At the RPBE on rescaled r2SCAN geometries level, a free-standing 1.16 nm thick (100) film of Ir [Fm-3m] (6 atomic layers, 300 K, current along [001]) (remark: not checked against measurements) shows a width-normalised ballistic conductance for a chemical potential shift of -0.2 eV of 26.6 G₀/nm, a width-normalised ballistic conductance for a chemical potential shift of -0.1 eV of 26.6 G₀/nm, a width-normalised ballistic conductance for a chemical potential shift of +0.1 eV of 24.4 G₀/nm and a width-normalised ballistic conductance for a chemical potential shift of +0.2 eV of 24.7 G₀/nm.
At the optB88-vdW//rev-vdW-DF2 level, the reaction Ta(CH3)* → Ta* + CH3* on N-terminated ε-TaN(10-11) (remark: the same calculation in rev-vdW-DF2 missed its lab check) shows an intrinsic activation energy of the surface step, from the adsorbed reactant of 0.99 eV.
According to r2SCAN-D4//PBE0-D3(BJ), the gas-phase reaction HfCl4(NHMe2) → HfCl4 + HNMe2 (remark: not checked against measurements) has a bond dissociation enthalpy, ΔH_298 of 101.2 kJ mol⁻¹.
At the r2SCAN meta-GGA level, a Si dangling bond (backed by three Si, a centre of the Pb family) near the interface of Si2N2O/Si(001) (0.8 Å into the Si from interface 1, total charge -1, reaction: Si-H + H in a bond of the channel → bare Si + H2) (remark: one path at one site in one model; the bonds that change differ from those named; only H's modes are counted; the same calculation in HSE06 missed its lab check) shows a ZPE correction to the forward barrier (H) of -0.101 eV, a ZPE correction to the forward barrier (D) of -0.072 eV, a ΔE_ZPE,rev (H) of -0.108 eV, a ZPE correction to the reverse activation energy (D) of -0.077 eV, a ZPE correction to the reaction energy (H) of 0.007 eV and a ZPE(final state) − ZPE(initial state), D isotope of 0.005 eV.
At the r2SCAN-D4//ωB97X-D3(BJ) level, the gas-phase dissociation Mg(SiH3)Cl → Mg(SiH3) + Cl (remark: not checked against measurements) shows a D_0 of 4.79 eV.
At the ωB97M-V//ωB97X-D3(BJ) level, the gas-phase dissociative electron attachment e⁻ + NbCl5(CO) → NbCl5⁻ + CO (remark: not checked against measurements; far from the other functionals) shows a thermochemical reaction threshold ΔE(0 K) of -3.12 eV.
According to r2SCAN+rVV10, the MoSSe/WSe2 heterobilayer with AbA BcB stacking (top layer Se-Mo-S from the bottom up) (sites lettered from the bottom, anions in capitals, strained to a common lattice) (remark: not checked against measurements) has an interlayer gap Δz between the interfacial atomic planes of 3.296 Å, an electrostatic potential offset between vacuum plateaus (top minus bottom) of -803.5 mV, an in-plane rigid-layer mode frequency of 15.7 1/cm, a layer-breathing mode (LBM) frequency for rigid layers of 27.9 1/cm and an areal density of electrons transferred from the bottom to the top layer of 2.15 ×10¹² cm⁻².
According to r2SCAN meta-GGA, the H_i-C_O complex in ordered Hf0.5Zr0.5O2 [Pc] (polar orthorhombic phase, Hf and Zr in alternate (001) planes, charge +3, at a 3-fold site of O, C1 symmetry, local vibrational mode: the 4th highest of 5) (remark: its lab check passed, but had no case like this; the structure may be metastable in r2SCAN) has a harmonic vibrational frequency of 957 1/cm, an ω_harm (¹²C → ¹³C at the defect's C) of 934 1/cm and a harmonic vibrational frequency with ¹⁸O substituted for ¹⁶O at an O site 1.44 Å from the defect C atom of 943 1/cm.
According to HSE06 ΔSCF on r2SCAN+rVV10 geometries, a Si atom (in Cl5Si2; bonded to 2 Cl and Si, and to 3 O of the surface) of reacted Si2Cl6 (split into Cl5Si2 (on Al and O) and Cl (on Al)) on pristine (0001) facet of α-phase Al2O3 (coverage 0.73 per nm²) (remark: its lab check passed, but had no case like this; other products may be lower) has a Si 2p3/2 BE (vs. E_vac of the adsorbate-free surface, one-point calibration to experiment) of 107.98 eV.
According to RPBE on rescaled r2SCAN geometries, interstitial B in TiAl3 [I4/mmm] (under 1 bar each of B2H6 and H2, if no compound forms) (remark: not checked against measurements) has a log10 of the boron solubility (atoms per host atom) at 100 °C of -7.0.
At the r2SCAN meta-GGA level, an O atom (bonded to 1 In and 2 Ga; 3.03 Å from the defect) at an O vacancy holding two H (charge 0; as two H on metals; the missing O was bonded to 1 In, 1 Ga and 2 Zn; nearest metals In at 1.9 Å, Zn at 2.4 Å, Zn at 2.4 Å, Ga at 2.7 Å and Zn at 3.4 Å) in amorphous indium gallium zinc oxide with an atomic ratio of In:Ga:Zn = 1:1:2 (remark: such values missed their lab check; a learned potential made the glass; includes a lasting rearrangement of the glass) shows a C_Q (e²qQ/h) of ¹⁷O of 5.73 MHz and a quadrupolar asymmetry parameter η_Q of 0.52.
According to HSE06 on r2SCAN geometries, a Ga atom (bonded to 4 O; 2.73 Å from the defect) at interstitial H (charge -1; as H on metal; nearest metals Ga at 1.6 Å, In at 2.7 Å, Ga at 2.7 Å, Ga at 2.9 Å and Zn at 2.9 Å) in low-density a-InGaZnO4 model with ρ = 5.24 g·cm⁻³ (remark: such values missed their lab check; a learned potential made the glass; usually not the lowest form at this charge) has a quadrupole interaction constant C_Q of the ⁷¹Ga nucleus of 22.1 MHz.
At the RPBE//r2SCAN+rVV10 level, the reaction Ti(OCH3)2* + CH3OH(g) → Ti(OCH3)3* + H* (on O) at a top Ti atom (originally bonded to 5 O) on bare anatase TiO2(101) (1.55 nm² cell) (remark: not checked against measurements; a state may be metastable; the last uptake includes an O atom's return to its site) shows a ΔE_rxn for the ligand-uptake step of -0.19 eV.
At the harmonic transition-state theory on RPBE//rev-vdW-DF2 level, the reaction Si3H8* → SiH3SiH2SiH2* + H* on Ru/Si-terminated CsCl-type RuSi(110) (remark: an adsorbate has partly split; the surface itself rearranges; it probably has a faster way to split) shows a log10 k_fwd (s⁻¹) at 200 °C of 4.5, a log10 k_fwd (s⁻¹) at 300 °C of 5.8, a log10 k_fwd (s⁻¹) at 400 °C of 6.8 and a log10(k_rev/s⁻¹) at 300 °C, per site at unit coverages of 6.4.
At the r2SCAN meta-GGA level, an O atom (bonded to 3 In; 3.55 Å from the defect) at an O vacancy holding one H (charge -1; as H on metal; the missing O was bonded to 3 In; nearest metals In at 2.1 Å, In at 2.2 Å, In at 2.4 Å, Ga at 2.9 Å and In at 3.5 Å) in amorphous indium gallium zinc oxide with an atomic ratio of In:Ga:Zn = 10:1:1 (remark: such values missed their lab check; a learned potential made the glass; it may ionize in a larger cell; metals trap two of the electrons, and in HSE06 such forms are almost never as stable as charge +1; includes a lasting rearrangement of the glass) shows a C_Q (e²qQ/h) of ¹⁷O of 5.18 MHz and a quadrupolar asymmetry parameter η_Q of 0.44.
According to LAK with a full core hole on r2SCAN geometries, an O atom (neighbours Ga at 1.95 Å (which has 4 O), In at 2.15 Å (5 O), In at 2.18 Å (5 O), In at 2.25 Å (6 O)) in amorphous indium gallium zinc oxide with an atomic ratio of In:Ga:Zn = 3:1:1 (defect-free, quenched sample 4, 1 eV broadening, energy scale calibrated to ZnO's measured peak) (remark: not checked against measurements; a learned potential made the glass) has an O K-edge absorption cross section at the 1st of 3 peaks of 1.21 Mb, an O K-edge absorption cross section at the 2nd of 3 peaks of 0.68 Mb and an O K-edge XAS peak height (absolute cross section, 3rd of 3 peaks) of 0.65 Mb.